{"compound": "SrMg₄O₅", "space_group": "C2/m", "method": "PBEsol", "density [g/cm3]": 3.937, "average nearest-neighbor distance ⟨dNN⟩ [Å]": 2.110, "a [Å]": 10.18, "lattice parameter b [Å]": 3.071, "unit-cell parameter c [Å]": 7.991, "angle β between the conventional lattice vectors a and c [°]": 116.6}
{"compound": "In₁₃C₂", "space_group": "R3̄m", "method": "LDA", "D(E) averaged from about 0.4 eV below to about 0.4 eV above EF [states/eV per atom]": 0.334}
{"compound": "V₄Pt₃Co", "space_group": "P4/mmm", "system": "on the lattice of V4Ru3Co", "method": "optPBE-vdW", "magnetization M [μ_B/atom]": 0.08}
{"compound": "CuAlSnSe4", "space_group": "Imma", "method": "LDA", "remark": "doubtful: the gap is so narrow that the bands may be crossed or inverted", "calculated band-gap energy [eV]": 0.06, "observed": "CuAlSnSe4 (tetragonal): band gap = 1.9 eV"}
{"compound": "Ag7Ge", "space_group": "Fm-3m", "method": "N12-SX", "D(E) averaged from about 0.2 eV below to about 0.2 eV above EF [states/eV per atom]": 0.310}
{"compound": "CsNa₂PO₄", "space_group": "I4̄2m", "system": "on the lattice of CsNa2VO4", "method": "PET-MAD-S 1.6 (machine-learned potential)", "Hill shear modulus [GPa]": 16.26, "Hill Young's modulus EH [GPa]": 42.27, "elastic constant C11 [GPa]": 64.21, "elastic constant C12 [GPa]": 27.96, "elastic constant C13 [GPa]": 19.73, "elastic constant C33 [GPa]": 55.70}
{"compound": "Ti₂NbN₃", "space_group": "Immm", "system": "-2% biaxial strain in the (010) plane", "method": "r2SCAN", "D(E) averaged from about 0.2 eV below to about 0.2 eV above EF [states/eV per atom]": 0.412, "E_strained − E_unstrained [meV/atom]": 20.11, "half-trace of the in-plane stress tensor (compression negative) [GPa]": -16.58}
{"compound": "Cs₂MoI₆", "space_group": "P3̄m1", "method": "SevenNet-0 (machine-learned potential)", "K0 [GPa]": 7}
{"compound": "Ag6Ge2O7", "space_group": "P21", "system": "+1% uniaxial strain along [001]", "method": "HSE06", "calculated band-gap energy [eV]": 1.18}
{"compound": "BaSrZr₂O₆", "space_group": "Imm2", "system": "-2% uniaxial strain along [100]", "method": "rSCAN", "effective mass of electrons [m_0]": 0.67}
{"compound": "Sc3SiSe2", "space_group": "C2/m", "system": "Immm order", "method": "r2SCAN", "density [g/cm3]": 4.316, "average nearest-neighbor distance ⟨dNN⟩ [Å]": 2.694}
{"compound": "Y₂Ag₂ZrSnS₈", "space_group": "C2/m", "method": "MACE-MPA-0 (machine-learned potential)", "K0 [GPa]": 57}
{"compound": "CuMoSe₄", "space_group": "P1̄", "system": "P-1 order with 0% unlike pairs", "method": "PBEsol", "D(E) averaged from about 0.4 eV below to about 0.4 eV above EF [states/eV per atom]": 0.534}
{"compound": "Ru3Mo3Ni2", "space_group": "P4mm", "system": "on the lattice of W3Mo3Ni2", "method": "PBEsol", "calculated band-gap energy [eV]": 0.00}
{"compound": "BiCo₂F₉", "space_group": "P321", "method": "PET-OMat-S (machine-learned potential)", "elastic constant C44 [GPa]": 35.93, "Poisson's ratio νH in the Hill approximation": 0.221}
{"compound": "MnCo₇", "space_group": "Fm3̄m", "system": "-1% biaxial strain in the (001) plane", "method": "PBEsol", "remark": "doubtful", "E_strained − E_unstrained [meV/atom]": 1.998}
{"compound": "BaTi₂InO₆", "space_group": "Cm", "system": "on the lattice of BaTi2AlO6", "method": "r2SCAN", "largest atomic spin magnetic moment [Bohr magnetons]": 0.731}
{"compound": "W₂Mo₂Se₃Te₅", "space_group": "P3m1", "system": "-3% biaxial strain in the (0001) plane", "method": "r2SCAN+rVV10", "remark": "doubtful", "hole eff. mass (directional harmonic avg.) [m_0]": 0.768}
{"compound": "YRu₂NiGa₄", "space_group": "R3̄m", "method": "r2SCAN", "K0 [GPa]": 130}
{"compound": "Sr₂HgSn", "space_group": "Pm3̄m", "method": "LDA", "calculated band-gap energy [eV]": 0.00}
{"compound": "TaNbPd", "space_group": "P4/nmm", "system": "-4.5% biaxial strain in the (001) plane", "method": "PBEsol", "D(E) averaged from about 0.2 eV below to about 0.2 eV above EF [states/eV per atom]": 0.713, "E_strained − E_unstrained [meV/atom]": 65.14, "half-trace of the in-plane stress tensor (compression negative) [GPa]": -13.64}
{"compound": "Nb₃Pd₄", "space_group": "I4/mmm", "method": "PBEsol", "mean atomic volume [Å3/atom]": 15.9}
{"compound": "ZrMnPt2", "space_group": "I-4m2", "system": "spins parallel", "method": "PBEsol", "a [Å]": 3.910, "unit-cell parameter c [Å]": 8.253, "density [g/cm3]": 14.12, "average nearest-neighbor distance ⟨dNN⟩ [Å]": 2.765}
{"compound": "ZrMoSe₄", "space_group": "Cm", "system": "on the lattice of TiMoSe4", "method": "rVV10", "D(E) averaged from about 0.2 eV below to about 0.2 eV above EF [states/eV per atom]": 0.541}